Calculated properties

When Sr3PbH2 (space group Cmcm) is calculated with HSE06, the calculated min. direct gap is 0.50 eV, the calculated SOC-corrected band gap is 0.27 eV and the calculated spin-orbit-corrected direct band-gap energy is 0.27 eV. We ran r2SCAN on EuCrH5 (space group Pnma) and found that its electric field gradient (EFG) V_zz at europium nuclei is 4.31 ×10²¹ V/m², its asymmetry parameter η of the Eu EFG tensor is 0.18, its absolute value of eQV_zz/h at the europium nucleus is 94.0 MHz, its Eu NQR frequency ν_NQR (highest line) is 28.0 MHz, its electric field gradient (EFG) V_zz at chromium nuclei is 2.05 ×10²¹ V/m² and its asymmetry parameter η of the Cr EFG tensor is 0.56. We ran r2SCAN on CaLaZn4 (space group F-43m) and found that its reflectance at a wavelength of 450 nm is 67 %, its reflectance at a wavelength of 550 nm is 72 %, its reflectance at a wavelength of 633 nm is 65 % and its reflectance at a wavelength of 650 nm is 67 %. When MgTi3Co4 (space group R-3m) is calculated with r2SCAN, the shortest Ti–Co distance is 2.49 angstrom and the shortest Mg–Co distance is 2.61 angstrom. When SrZn2Sn2 (space group P21/m) is calculated with r2SCAN, the density of states at the Fermi level with spin-orbit coupling is 0.18 per eV per atom. We ran r2SCAN+U+rVV10 on Ni(O2)Cl (space group P-1) and found that its magnetic moment at the Ni site is 1.49 Bohr magnetons and its magnetic moment at the Cl site is 0.09 Bohr magnetons. We ran r2SCAN+U on hexagonal CoO and found that its average net Bader charge per Co atom is 1.31 e and its average net Bader charge per O atom is -1.31 e. When NaC3O3N3H3Cl (space group P63/mmc) is calculated with r2SCAN, the energy separation ΔE to the next valence band is 0.00 eV.